Simulation summary

Br adatom on clean Rh(111) (surface coverage 1.01 /nm²) was studied in vdW-DF2, where its closest bonding distance of adsorbate Br to surface Rh equals 2.67 Å.